Computed values

Formula	Symmetry	Case	Theory	Remark	⁷³Ge isotropic HF parameter a [MHz]	⁷³Ge dipolar hyperfine constant T (A∥ = a$_{iso}$ + 2T) [MHz]
diamond-cubic Ge	Fd$\bar{3}$m	arsenic–vacancy pair (E center) (As$_\text{Ge}$–V$_\text{Ge}$), at the measured lattice, charge -2, spin 1/2, about Cs symmetry, nucleus: Ge with 4 Ge at 2.45 to 2.46 Å, 4.28 Å from the atom with the most spin, mean of 2 alike	DD-PBE0 on HSE06 geometries	probably depends on the cell's size; sensitive to the k-mesh; the isotropic part lacks core polarization	-4.00	-1.17